Calculated properties

Q: What does r²SCAN give for molybdenum dinitride (P6̄m2, hexagonal)?
A: The rms displacement along one axis at 0 K (Mo) is 0.026 Å and the rms displacement along one axis at 0 K (N) is 0.045 Å.